Calculated properties

formula	space group	system	theory	calculated energy gap [eV]	measured
wurtzite AlSb	P63mc	-	HSE06 hybrid DFT	1.6	AlSb (F-43m): band gap 1.6 eV (300 K)
zirconium orthogermanate	Cmmm	(001) biaxial strain, ε = -0.75%	SG4	1.4	-
Al2AsIn3N4	R3m	(10-10) biaxial strain, ε = -3%	MS-B86bl	0.0	-
CdBeSSe	P3m1	-	HSE06 hybrid DFT	1.8	-
LiScPtSn	F-43m	-	DFT (PBEsol)	0.9	-
RbNaCdSe2 (rubidium sodium cadmium selenide)	I-4m2	-	DFT (PBEsol)	1.1	-
MgCd3Te4	P3m1	-	r2SCAN meta-GGA	1.5	-
half-Heusler HfIrSb	F-43m	-	HSE06 hybrid DFT	1.7	-
ordered Ba0.5Ca0.5Ga2O4	Imm2	20 GPa	HISS	6.3	-
GeSSe5Sn2	P3m1	-	HSE12	0.9	-
KRhTeSe	R3m	-	DFT-LDA	0.6	-
Li2YLuS4 (lithium yttrium lutetium sulfide)	I-4m2	-	DD-r2SCANH	3.5	-